Calculated properties

Q: What does r2SCAN+SOC give for As2Si2TaV (P4mm)?
A: The density of electronic states g(E) within roughly 0.2 eV on either side of the Fermi level is 0.227 states/eV per atom.

Q: What does PBEsol+D3(BJ) give for CsF6HgLi (P312)?
A: The density of electronic states g(E) within roughly 0.2 eV on either side of the Fermi level is 1.088 states/eV per atom.

Task: estimate the vdW-DF result for Cu2GeSe3TeZn (Cm).
Answer: density of electronic states g(E) within roughly 0.2 eV on either side of the Fermi level 0.043 states/eV per atom

Q: What does r2SCAN+SOC give for RhTaZn2 (P4mm)?
A: The density of electronic states g(E) within roughly 0.2 eV on either side of the Fermi level is 0.305 states/eV per atom and the Fermi-surface average of vF is 3.036 10⁵ m/s.

Task: estimate the PBEsol result for Hg5S2SeTe2 (C2/m).
Answer: density of electronic states g(E) within roughly 0.2 eV on either side of the Fermi level 0.398 states/eV per atom

Task: estimate the rVV10 result for MnTe4Ti (P-3m1).
Answer: density of electronic states g(E) within roughly 0.2 eV on either side of the Fermi level 0.627 states/eV per atom, spin polarization near EF -13.68 %, VRH shear modulus G 16.95 GPa, Young's modulus (Voigt–Reuss–Hill average) 43.33 GPa, second-order elastic constant C11 71.05 GPa and second-order elastic constant C12 16.11 GPa

Q: What does vdW-DF3-opt1 give for Al3InN3Sb (P3m1)?
A: The density of electronic states g(E) within roughly 0.2 eV on either side of the Fermi level is 0.179 states/eV per atom.

Q: What does r2SCAN give for AlNi2 (Cmc2_1)?
A: The density of electronic states g(E) within roughly 0.2 eV on either side of the Fermi level is 0.719 states/eV per atom.

Task: estimate the LDA result for Sr2HfAlO6 (Fm-3m).
Answer: density of electronic states g(E) within roughly 0.2 eV on either side of the Fermi level 0.447 states/eV per atom

Task: estimate the HSE12s result for VCr3 (Immm).
Answer: density of electronic states g(E) within roughly 0.2 eV on either side of the Fermi level 0.426 states/eV per atom and Fermi-surface average of vF 6.354 10⁵ m/s

Task: estimate the SG4 result for AuIn2Ni3 (P6/mmm).
Answer: density of electronic states g(E) within roughly 0.2 eV on either side of the Fermi level 0.804 states/eV per atom

Q: What does HSE06 give for GaRe (P2_13)?
A: The density of electronic states g(E) within roughly 0.2 eV on either side of the Fermi level is 0.603 states/eV per atom.

Task: estimate the r2SCAN result for AgPt (P-6m2).
Answer: density of electronic states g(E) within roughly 0.2 eV on either side of the Fermi level 0.382 states/eV per atom, Fermi-surface average of vF 9.195 10⁵ m/s, directionally averaged bare plasma frequency 7.182 eV, Drude plasma frequency for light polarized in the basal plane 7.829 eV, c-axis unscreened plasma energy 5.670 eV and ⟨ρλ⟩ (orientational average) 8.675 10⁻¹⁶ Ω m²

Task: estimate the HSE06 result for Al2Cu3Y (P6/mmm).
Answer: density of electronic states g(E) within roughly 0.2 eV on either side of the Fermi level 0.338 states/eV per atom

Q: What does AM05 give for BaCaMg (Imma)?
A: The density of electronic states g(E) within roughly 0.2 eV on either side of the Fermi level is 1.225 states/eV per atom.

Task: estimate the LDA result for Ca3Al4Zn2 (P-62m) (on the lattice of Ca3Al4Sn2) (remark: doubtful).
Answer: density of electronic states g(E) within roughly 0.2 eV on either side of the Fermi level 0.480 states/eV per atom

Task: estimate the LDA (VWN) result for AgCu2Sn (I-4m2).
Answer: density of electronic states g(E) within roughly 0.2 eV on either side of the Fermi level 0.286 states/eV per atom and Fermi-surface average of vF 9.295 10⁵ m/s

Task: estimate the PBEsol result for BErPtRh2 (P4/mmm).
Answer: density of electronic states g(E) within roughly 0.2 eV on either side of the Fermi level 1.468 states/eV per atom, spin polarization near EF -86.93 % and largest on-site spin moment 2.722 Bohr magnetons

Q: What does LDA give for InGa2Si (Pmmm) (on the lattice of InGa2Al) (remark: doubtful: the k-mesh, or the interpolation on it, may be too coarse)?
A: The density of electronic states g(E) within roughly 0.2 eV on either side of the Fermi level is 0.436 states/eV per atom and the Fermi-surface average of vF is 9.759 10⁵ m/s.

Task: estimate the PBEsol result for BCo (Pnma) (-0.8% (001) biaxial strain).
Answer: density of electronic states g(E) within roughly 0.2 eV on either side of the Fermi level 0.185 states/eV per atom, total energy per atom referenced to zero strain 1.599 meV atom⁻¹ and avg. in-plane stress (+ = tension) -4.412 GPa

Q: What does PBEsol give for AgAl7Ca2 (P-4m2)?
A: The density of electronic states g(E) within roughly 0.2 eV on either side of the Fermi level is 0.203 states/eV per atom, the VRH shear modulus G is 37.64 GPa, the Young's modulus (Voigt–Reuss–Hill average) is 94.32 GPa, the second-order elastic constant C11 is 101.5 GPa, the second-order elastic constant C12 is 36.33 GPa and the second-order elastic constant C13 is 40.42 GPa.

Task: estimate the HSE12 result for A15 SnV3.
Answer: density of electronic states g(E) within roughly 0.2 eV on either side of the Fermi level 0.575 states/eV per atom

Q: What does r2SCAN+rVV10 give for Ag2HgPbSTe3 (Cm)?
A: The density of electronic states g(E) within roughly 0.2 eV on either side of the Fermi level is 0.227 states/eV per atom.

Task: estimate the LDA result for MgMoRh2 (P4/mmm).
Answer: density of electronic states g(E) within roughly 0.2 eV on either side of the Fermi level 0.686 states/eV per atom